DFT results

Q: What does LAK on r²SCAN geometries give for an O atom (bonded to 2 Ga and 1 Zn; 3.66 Å from the defect) at interstitial H (charge +1; as a hydroxyl; nearest metals Zn at 2.5 Å, In at 2.6 Å, In at 2.6 Å, In at 2.7 Å and Ga at 2.9 Å) in amorphous InGaZnO₄ with a low mass density of 5.53 g cm⁻³ (remark: such values missed their lab check; a learned potential made the glass)?
A: The ¹⁷O quadrupole coupling C_Q (eQV_zz/h) is 5.43 MHz.